{"compound": "F1 La1 Se1", "space_group": "Pnma, No. 62", "method": "r²SCAN+rVV10 shifted to the HSE06 gap", "refractive index at 589 nm for light polarized along a": 2.39, "refractive index at 589 nm for light polarized along b": 2.16, "index of refraction along c at a wavelength of 589 nm": 2.22}